Simulation summary

Crystal; Space group; Method; Result
Sr2InRuO6; P42/n; hybrid DFT (HSE06); calculated E_g (direct) 2.66 eV
TaCoIr6; Fm-3m; DFT (r2SCAN); "volumetric mass density 20.25 g/cm^3; energy relative to competing phases 77 meV per atom; crystal binding energy relative to isolated atoms 7.23 eV/atom; density of states at the Fermi level 0.64 per eV per atom"
LaRbO2; R-3m; r2SCAN+rVV10; bulk modulus B_0 74 GPa
MnTa2B2; P4/mbm; DFT (r2SCAN); "volumetric mass density 13.01 g/cm^3; energy relative to competing phases 10 meV per atom; crystal binding energy relative to isolated atoms 7.00 eV/atom; density of states at the Fermi level 0.41 per eV per atom"